Calculations on a single gas-phase pair of neutral Tc and Ru atoms (lowest electronic state found, relative to the separated-atom limit) with scalar-relativistic LDA (remark: not checked against measurements) yield an interatomic potential energy U(r) at r = 1.3 Å of 31.55 eV, an interatomic potential energy U(r) at r = 1.4 Å of 14.98 eV, an interatomic potential energy U(r) at r = 1.5 Å of 5.033 eV, an interatomic potential energy U(r) at r = 1.6 Å of -0.718 eV, an interatomic potential energy U(r) at r = 1.8 Å of -5.372 eV and an interatomic potential energy U(r) at r = 2 Å of -5.836 eV.
With scalar-relativistic r2SCAN, we obtain for an isolated pair of neutral Zn and Rh atoms (lowest electronic state found, relative to the separate atoms) (remark: not checked against measurements) an interatomic potential energy U(r) at r = 0.7 Å of 599.6 eV, an interatomic potential energy U(r) at r = 0.8 Å of 355.4 eV, an interatomic potential energy U(r) at r = 0.9 Å of 219.5 eV, an interatomic potential energy U(r) at r = 1 Å of 137.7 eV, an interatomic potential energy U(r) at r = 1.1 Å of 86.74 eV and an interatomic potential energy U(r) at r = 1.2 Å of 54.80 eV.
Calculations on a single gas-phase pair of neutral K and Ag atoms (lowest electronic state found, relative to the separated-atom limit) with scalar-relativistic LDA (remark: not checked against measurements) yield an interatomic potential energy U(r) at r = 2 Å of 0.315 eV, an interatomic potential energy U(r) at r = 2.2 Å of -0.974 eV and an interatomic potential energy U(r) at r = 2.4 Å of -1.619 eV.
With scalar-relativistic MP2, we obtain for a single gas-phase pair of neutral Ru and Hg atoms (lowest electronic state found, relative to the separated-atom limit) (remark: not checked against measurements) an interatomic potential energy U(r) at r = 1.5 Å of 33.05 eV, an interatomic potential energy U(r) at r = 1.6 Å of 21.82 eV, an interatomic potential energy U(r) at r = 1.8 Å of 9.151 eV, an interatomic potential energy U(r) at r = 2 Å of 3.301 eV, an interatomic potential energy U(r) at r = 2.2 Å of 0.945 eV and an interatomic potential energy U(r) at r = 2.4 Å of 0.166 eV.